{"compound": "AlPdGa", "space_group": "P-6m2", "method": "PBEsol", "E_form [eV per atom]": -0.37}
{"compound": "TlGe2Sb", "space_group": "I-42d, tetragonal", "method": "SevenNet-l3i5 (machine-learned potential)", "E_form [eV per atom]": 0.26}
{"compound": "La2RuAlO6", "space_group": "R-3, rhombohedral", "method": "MACE-MPA-0 (machine-learned potential)", "E_form [eV per atom]": -2.83}
{"compound": "HfAuZn2", "space_group": "Fm-3m, cubic", "method": "PBEsol", "E_form [eV per atom]": -0.23}
{"compound": "CaPdZn6", "space_group": "P4/mmm", "method": "r2SCAN", "E_form [eV per atom]": -0.23}
{"compound": "LuGa3Al2", "space_group": "P-3m1, trigonal", "method": "MACE-MPA-0 (machine-learned potential)", "E_form [eV per atom]": -0.26}
{"compound": "Na2Be2SbAs", "space_group": "P-6m2, hexagonal", "system": "1/1 superlattice", "method": "PBEsol", "E_form [eV per atom]": -0.24}
{"compound": "ScPS4", "space_group": "P-1, triclinic", "method": "LDA", "E_form [eV per atom]": -1.12}
{"compound": "paramelaconite (Cu4O3)", "method": "PBEsol", "remark": "doubtful", "E_form [eV per atom]": -0.50}
{"compound": "CaPtF", "space_group": "R-3m, rhombohedral", "method": "PBEsol", "E_form [eV per atom]": -2.15}
{"compound": "Rb2GeF2Cl4", "space_group": "C2/m", "method": "r2SCAN+SOC", "E_form [eV per atom]": -2.06}
{"compound": "BeZn3S4", "space_group": "P-43m, cubic", "method": "HSE06", "remark": "doubtful: it includes the strain energy of another functional's geometry", "E_form [eV per atom]": -0.98}
{"compound": "ordered PbSe1.5S0.5", "space_group": "R-3m, rhombohedral", "method": "PBEsol", "E_form [eV per atom]": 0.00}
{"compound": "ordered Pt2Ge0.5Si0.5", "space_group": "P4/mmm, tetragonal", "method": "RPA@r2SCAN", "remark": "doubtful: it includes the strain energy of another functional's geometry", "E_form [eV per atom]": -0.52}
{"compound": "post-perovskite MgGeO3", "space_group": "Cmcm", "method": "MACE-MPA-0+D3(BJ) (machine-learned potential)", "E_form [eV per atom]": -2.26, "measured": "MgGeO3 (phase not stated): formation enthalpy -1208.3 kJ/mol (298 K)"}
{"compound": "Hf4Nb4ZnIn", "space_group": "Cmmm, orthorhombic", "method": "PBEsol", "E_form [eV per atom]": -0.11}
{"compound": "KNa5H4F2", "space_group": "Cmmm", "method": "MS0", "E_form [eV per atom]": -1.11}
{"compound": "V5Ir", "space_group": "Cmmm, orthorhombic", "method": "SevenNet-l3i5 (machine-learned potential)", "E_form [eV per atom]": -0.23}
{"compound": "BaAl2Ge2O8", "space_group": "P-3", "method": "PBEsol+D3", "E_form [eV per atom]": -2.50}
{"compound": "BaAuAlGe2", "space_group": "I4mm, tetragonal", "method": "PBEsol", "E_form [eV per atom]": -0.53}
{"compound": "RbPbTlBr6", "space_group": "P312, trigonal", "method": "SevenNet-l3i5+D3(BJ) (machine-learned potential)", "E_form [eV per atom]": -1.12}
{"compound": "Al2BP3", "space_group": "I-4m2, tetragonal", "method": "LDA", "E_form [eV per atom]": -0.33}
{"compound": "CdHg2Zn2Se5", "space_group": "R3m", "method": "MS-PBEl", "E_form [eV per atom]": -0.42}
{"compound": "Mg4BiSbN6", "space_group": "Cm, monoclinic", "method": "LAK", "remark": "doubtful: it includes the strain energy of another functional's geometry", "E_form [eV per atom]": -0.38}